Simulation summary

SCAN0 run on Al₅GaSe₆ (Cm) finished: computed E_gap = 2.88 eV
DFT-r2SCAN run on VPt₃Zn₂, (110)-cut slab, ~8 Å slab cut parallel to {110} of the tetragonal parent structure, with Au occupying the outermost Pt sites (remark: doubtful) finished: workfunction = 4.74 eV
MACE-MPA-0 (machine-learned potential) run on MnIr4 (I4/m) (remark: not the ground state) finished: volume per atom = 14.1 A^3/atom
DFT-HSE06 run on ScRhCuSi₂ (100) (I4̄m2), 7.7 Å slab (remark: doubtful: it includes the strain energy of another functional's geometry) finished: surface energy σ = 1.79 J m-2
DFT-HSE06 run on Cs₂TlVSe₄ (100) (I4̄2m), 12.7 Å slab finished: computed E_gap = 2.23 eV
BEEF-vdW run on Bi₄Sb₂SeTe₈ (Cm) (remark: doubtful: it includes the strain energy of another functional's geometry) finished: formation energy = -0.20 eV/atom
OFR2 run on MgCd₄S₃Se₂ (Cm), Li_Cd (next to 4 Se), on 1 of 12 sublattice sites (remark: doubtful: it includes the strain energy of another functional's geometry) finished: substitution energy E_sub = 0.05 eV
EAM (force field) run on Co₂PdNi₂ (001) (I4/mmm), 8.8 Å slab finished: surface energy σ = 1.86 J m-2
rev-vdW-DF2 run on TaW₃S₇Te (P3m1) finished: average DOS within approximately ±0.4 eV of the Fermi level = 0.217 states/eV per atom
DFT-HSE06 run on YWN₃ (Pmc2₁) finished: computed E_gap = 2.59 eV
r²SCAN+rVV10 run on Ni₃Au₂CuSn₆ (P3̄1m) finished: formation energy = -0.18 eV/atom
DFT-r2SCAN run on rock-salt GaP (Fm3̄m), Liᵢ (q = 0), 32-atom supercell finished: average DOS within approximately ±0.4 eV of the Fermi level = 0.400 states/eV per atom